Simulation summary

According to r²SCAN+rVV10, GaN in the NaCl (B1) structure containing 12.5% zinc and 12.5% germanium on the metal sites (stress-free, one quasi-random Ga36Zn6Ge6N48 cell) (remark: the same calculation in HSE06 missed its lab check) has a calculated band gap Eg (counting any defect levels) of 0.50 eV. At the HSE06 on r²SCAN+rVV10 geometries level, zb-Al0.67Sc0.33N:Zn,Si with Zn on 8.33% and Si on 8.33% of cation sites (stress-free, one quasi-random Al24Sc16Si4Zn4N48 cell) (remark: this method missed its lab check) shows a calculated band gap Eg (counting any defect levels) of 3.13 eV. At the optB86b-vdW level, a stack of 6 MoS2 monolayers in AbA BcB CaC BcB CaC AbA order (sites lettered from the bottom, anions in capitals) (remark: not checked against measurements) shows a calculated band gap Eg of 0.95 eV. At the HSE06 on r²SCAN+rVV10 geometries level, polar Pca2₁ Hf0.5Zr0.5O2 with cation-site fractions of 9.38% Y and 9.38% V (stress-free, one quasi-random Hf13Zr13Y3V3O64 cell, uniform polarization reversal with oxygen crossing the cation planes, through Pbcm) (remark: the polar phase is strongly distorted) shows a calculated band gap Eg (at the transition state) of 3.19 eV. According to DFT (LDA), perovskite SrHfO3 with 1 Zn for Hf and 2 La for Sr in 8 formula units (lowest arrangement found, stress-free, space group P1) (remark: not checked against measurements) has a calculated band gap Eg of 3.23 eV. According to HSE06 on r²SCAN+rVV10 geometries, polar Pca2₁ HfO2 containing Sc on 6.25% of cation sites together with compensating O-site vacancies on 1.56% of O sites (clamped to the polar phase's (111) plane at 0% biaxial strain, in its own lowest orientation, one quasi-random Hf30Sc2O63 cell) (remark: not checked against measurements) has a calculated band gap Eg (counting any defect levels) of 5.07 eV. According to DFT-HSE06, tetragonal (P42/nmc) HfO2 with Y on 6.25% of the cation sites and compensating vacancies on 1.56% of the O sites, with the dopants filling adjacent cation planes in turn, normal to the polar phase's b axis (stress-free, Hf30Y2O63 cell) (remark: not checked against measurements; the tetragonal cell is distorted, and is tetragonal only on average) has a calculated band gap Eg (counting any defect levels) of 5.94 eV. At the HSE06 on r²SCAN+rVV10 geometries level, a bilayer of BiTeBr (Te-Bi-Br from the bottom) on BiTeBr (Br-Bi-Te from the bottom) in AcB CaB stacking (sites lettered from the bottom, anions in capitals) (remark: not checked against measurements) shows a calculated band gap Eg of 1.76 eV. According to DFT-PBEsol, the P42/nmc tetragonal polymorph of HfO2 with 1.56% of the anion sites substituted by N and 1.56% by H (stress-free, Hf32O62NH cell) (remark: not checked against measurements) has a calculated band gap Eg (counting any defect levels) of 4.00 eV. According to HSE06 on r²SCAN+rVV10 geometries, a SrTiO3–CaTiO3 perovskite superlattice with (001) orientation (3 and 1 cation planes in turn, stress-free, space group Pmc21) (remark: not checked against measurements) has a calculated band gap Eg of 3.54 eV. According to rev-vdW-DF2 with spin-orbit coupling, an AbC-AbC-stacked parallel MgI2 bilayer (sites lettered from the bottom, anions in capitals) (remark: not checked against measurements) has a calculated band gap Eg of 3.21 eV. At the DFT-PBEsol level, tetragonal (P42/nmc) ZrO2 with Ce on 12.5% of the cation sites (clamped to the polar phase's (111) plane at -2% biaxial strain, in its own lowest orientation, one quasi-random Zr28Ce4O64 cell) (remark: not checked against measurements) shows a calculated band gap Eg (counting any defect levels) of 2.36 eV. At the DFT-PBEsol level, polar Pca2₁ Hf0.5Zr0.5O2 containing Sc on 12.5% of cation sites together with compensating O-site vacancies on 3.12% of O sites (clamped to the polar phase's (111) plane at +2% biaxial strain, in its own lowest orientation, one quasi-random Hf14Zr14Sc4O62 cell) (remark: not checked against measurements; the best-oriented polar phase is strongly distorted) shows a calculated band gap Eg (counting any defect levels) of 3.67 eV. At the DFT-r2SCAN level, monoclinic (P21/c) HfO2 with Lu on 6.25% of the cation sites and compensating vacancies on 1.56% of the O sites (clamped to the polar phase's (001) plane at 0% biaxial strain, in its own lowest orientation, one quasi-random Hf30Lu2O63 cell) (remark: not checked against measurements) shows a calculated band gap Eg (counting any defect levels) of 4.13 eV. According to HSE06 on r²SCAN+rVV10 geometries, P42/nmc tetragonal Hf0.5Zr0.5O2:(Ta,N), Ta on 12.5% of cation sites, N on 6.25% of anion sites (stress-free, one quasi-random Hf14Zr14Ta4O60N4 cell) (remark: not checked against measurements) has a calculated band gap Eg (counting any defect levels) of 4.78 eV. According to DFT (LDA), layered hexagonal (held flat) GaN with Mg on 25% of the cation sites and Sn on 25% of the cation sites (stress-free, one quasi-random Ga24Mg12Sn12N48 cell) (remark: the same calculation in HSE06 missed its lab check) has a calculated band gap Eg (counting any defect levels) of 0.42 eV.